Computed values

Compound & Symmetry & Case & Theory & Remark & E$_{surf}$ [J/m²] \\
\hline
TiNi2Cu & P4/mmm & (110) surface, 10.7 Å film & HSE12 & doubtful: it includes the strain energy of another functional's geometry & 1.85 \\
(0 0 1) ullmannite-type IrSbSe surface & P2$_1$3, No. 198 & 9.3 Å film & DFT-HSE06 & - & 1.25 \\
(11$\bar{2}$0) BaTiSe$_3$ surface & P3m1, No. 156 & 6.8 Å film & MS2 & doubtful: it includes the strain energy of another functional's geometry & -0.11 \\
(1 0 0) CrCo$_5$ surface & C2/m, No. 12 & 11.0 Å film & DFT-r2SCAN & doubtful & 2.63 \\
(0 1 0) PbSnSTe surface & Cm, No. 8 & 6.4 Å film & HISS & doubtful: it includes the strain energy of another functional's geometry & 0.35 \\
(11$\bar{2}$0) LaAuZnAs$_2$ surface & P3m1, No. 156 & 4.3 Å film & DFT-r2SCAN & - & 0.59 \\
(1 0 0) Ba$_2$CaS$_3$ surface & Immm, No. 71 & 8.6 Å film & DFT-PBEsol & - & 0.73 \\
(1 0 0) Sc$_5$S$_2$ surface & C2/c, No. 15 & 14.5 Å film & SevenNet-0 (machine-learned potential) & - & 1.11 \\
Rh3Pt & P63/mmc & (0001) surface, 8.8 Å film & rev-vdW-DF2 & doubtful: it includes the strain energy of another functional's geometry & 2.19 \\
(0 0 1) Ga$_2$Al surface & P4/mmm, No. 123 & 6.1 Å film & DFT-HSE06 & doubtful: it includes the strain energy of another functional's geometry & 0.54 \\
(0 0 1) Ba$_2$Mg$_2$ScBi$_4$ surface & C2/m, No. 12 & 21.6 Å film & DFT-PBEsol & - & 0.44 \\
LaCuNiGe2 & I-4m2 & (100) surface, 4.2 Å film & WC & doubtful: it includes the strain energy of another functional's geometry & 1.55 \\
AuCuF6 & R-3 & (11-20) surface, 10.6 Å film & DFT (LDA) & doubtful: it includes the strain energy of another functional's geometry & 0.94 \\
AlBiO4 & Cmmm & (100) surface, 6.5 Å film & MACE-MPA-0 (machine-learned potential) & - & 1.00 \\
(1 0 0) YTi$_2$Ir$_2$ surface & I4/mmm, No. 139 & 8.4 Å film & SevenNet-l3i5 (machine-learned potential) & - & 1.26 \\
W2Cr & I4/mmm & (100) surface, 7.6 Å film & SevenNet-0 (machine-learned potential) & - & 4.05 \\
(0 1 0) Ba$_5$SnS$_6$ surface & C2/m, No. 12 & 6.6 Å film & r2SCAN+SOC & doubtful: it includes the strain energy of another functional's geometry & 0.76 \\
(0 0 1) Sc$_2$BiO surface & P4/nmm, No. 129 & 8.3 Å film & DFT (LDA) & doubtful: it includes the strain energy of another functional's geometry & 0.65 \\
TaVO5 & P4/n & (100) surface, 13.6 Å film & DFT-r2SCAN & doubtful: it includes the strain energy of another functional's geometry & 0.77 \\
(0 0 1) Ba$_4$AgGe surface & C2/c, No. 15 & 12.3 Å film & HISS & doubtful: it includes the strain energy of another functional's geometry & 0.39 \\
Sr3SSe2 & P-3m1 & (11-20) surface, 8.7 Å film & DFT-HSE06 & - & 0.76 \\
(0 0 1) CuBiO$_3$ surface & P2$_1$/c, No. 14 & 4.2 Å film & DFT-r2SCAN & - & 0.38 \\
Ag2Cu3 & P4/mmm & (100) surface, 4.2 Å film & PET-OMAD-S (machine-learned potential) & - & 1.58 \\
(1 1 0) LaOH surface & F$\bar{4}$3m, No. 216 & 6.0 Å film & HSE12s & doubtful: it includes the strain energy of another functional's geometry & 0.82 \\
(1 0 1) VMo$_4$Si$_3$ surface & I4/mcm, No. 140 & 4.3 Å film & DFT-r2SCAN & - & 2.38 \\
(10$\bar{1}$0) Rb$_2$LiTiCl$_6$ surface & P$\bar{3}$m1, No. 164 & 12.1 Å film & DFT-PBEsol & - & 0.11 \\
(0 1 0) In$_5$P$_4$Sb surface & Imm2, No. 44 & 10.6 Å film & DFT (LDA) & doubtful: it includes the strain energy of another functional's geometry & 0.77 \\
(1 0 0) CaY$_2$Zn$_2$ surface & P4/mbm, No. 127 & 12.3 Å film & DFT-PBEsol & - & 1.01 \\
ScPtAgIn & F-43m & (110) surface, 9.3 Å film & r2SCAN+SOC & doubtful: it includes the strain energy of another functional's geometry & 1.16 \\
(0 1 0) WVO$_4$ surface & Pbcn, No. 60 & 5.5 Å film & DFT-HSE06 & not the ground state; doubtful: it includes the strain energy of another functional's geometry & 0.72 \\
(1 1 0) In$_2$AsSb surface & Pmc2$_1$, No. 26 & 11.6 Å film & DFT-HSE06 & doubtful: it includes the strain energy of another functional's geometry & 0.38 \\
Mg2HfPt3 & P-3m1 & (10-10) surface, 11.8 Å film & mBEEF & doubtful: it includes the strain energy of another functional's geometry & 1.65 \\